Ag [Fm-3m], V migration by the vacancy mechanism, fcc, on Ag's site, paired with a vacancy of Ag
functional: r²SCAN
energy barrier for three-dimensional migration: 0.72 eV
energy of the highest saddle point for an impurity jump: 0.72 eV
diffusivity activation energy E_A: 1.57 eV
vacancy formation energy: 0.86 eV
dopant–vacancy binding energy (positive for a bound pair): 0.01 eV
experiment: Ag (phase not stated): activation energy of diffusion = 209 kJ/mol (for V, 1012 to 1218 K, radiotracer)

bixbyite scandium oxide, copper diffusing interstitially, q=+1
functional: CCSD(T) embedded in RPA+
remark: this method missed its lab check
migration barrier in all three dimensions: 0.15 eV

diamond-cubic silicon, V(Si)-mediated C(Si) diffusion, q=-1, unpaired electrons: 1
functional: HSE06
remark: this method missed its lab check
migration barrier in all three dimensions: 2.78 eV

4H-silicon carbide, V(Si)-mediated As(Si) diffusion, q=-2, unpaired electrons: 1
functional: RPA+ on HSE06's orbitals
remark: The program warned of gap_may_close and lost_moment; this method missed its lab check
diffusion barrier in the (0 0 1) plane: 2.86 eV

Ga2O3, Ca migration by the interstitial mechanism, β-phase, charge +2
functional: RPA+ on r2SCAN's orbitals
remark: this method missed its lab check
E_m along [0 1 0]: 0.64 eV

zinc-blende aluminum arsenide, V(Al)-mediated Ti(Al) diffusion, q=-2
functional: r²SCAN
energy barrier for three-dimensional migration: 1.69 eV
energy of the highest saddle point for an impurity jump: 0.77 eV

polar orthorhombic hafnium oxide, titanium diffusing interstitially, q=+2, unpaired electrons: 2
functional: HSE06
remark: r2SCAN's barrier changed by +0.40 eV from the smaller supercell to the larger, so it may not be converged in the cell's size; If the spin changes on the way, to 0 unpaired electrons, the barrier in r2SCAN could be as low as 2.57 eV
E_m along [0 0 1]: 2.74 eV

SiGe [F-43m], B migration by the interstitial mechanism, ordered zinc-blende, charge +1
functional: HSE06
energy barrier for three-dimensional migration: 0.72 eV

zinc-blende ZnTe, V(Zn)-mediated Cd(Zn) diffusion, q=-2
functional: r²SCAN
energy barrier for three-dimensional migration: 1.39 eV
energy of the highest saddle point for an impurity jump: 0.94 eV

zinc-blende indium phosphide, V(P)-mediated S(P) diffusion, q=+2
functional: CCSD(T) embedded in RPA+
remark: The guest and the vacancy have formal charges of one sign, so they may repel, and be kept together only by the definition; The program warned of gap_may_close; The region's orbitals weren't clearly set apart from the rest in both structures, so the two regions may not be alike; The program warned of embedding_orbital_count_uncertain and gap_may_close; this method missed its lab check
migration barrier in all three dimensions: 2.28 eV

La3YO6 [R-3], O migration by the interstitial mechanism, charge: -2, path: the easiest
functional: HSE06 on a learned potential's paths
migration barrier E_m: 1.16 eV

rutile titanium dioxide, zirconium diffusing interstitially, q=+4
functional: HSE06
remark: In r2SCAN a form with the displaced host atom further from the guest, or the host further rearranged, lies up to 0.5 eV below the lowest compact form
E_m along [0 0 1]: 1.44 eV

α-quartz germanium dioxide, V(O)-mediated F(O) diffusion, q=+1
functional: RPA+ on r2SCAN's orbitals
remark: this method missed its lab check
migration barrier in all three dimensions: 3.67 eV

karrooite (magnesium dititanate) [Cmcm], magnesium diffusion via vacancies, ion charge: 2, path: the easiest
functional: HSE06 on a learned potential's paths
migration barrier E_m: 1.06 eV

rock-salt magnesium oxide, sulfur diffusing interstitially, q=+2
functional: HSE06
migration energy in the (1 1 1) plane: 0.62 eV

YF3, W migration by the interstitial mechanism, orthorhombic, charge +2, unpaired electrons: 2
functional: RPA+ on HSE06's orbitals
remark: this method missed its lab check
E_m along [0 1 0]: 1.90 eV